Calculated properties

formula  symmetry  case  method  theoretical VBM–CBM gap [eV]
In3SSe2  Cm  sheet, layer number N = 1  HSE06@PBE  2.5